DFT results

[r²SCAN] ScPd2 (space group #227) (remark: doubtful: two programs disagree under PBEsol): mean distance to the nearest neighbour = 2.786 Å, lattice constant a = 7.452 Å, mean distance from the Sc site to its 16 nearest neighbours = 3.124 Å